First-principles data

V3MoO6 [R3] (+2.4% uniaxial strain along [0001]) was studied in DFT-PBE (remark: doubtful), where its mean transverse strain equals -1.042 %.
Within DFT-PBEsol, MnCoNi6 [P4/mmm] (uniaxially strained by -3% along [110]) is found to have a mean transverse strain of 0.802 %.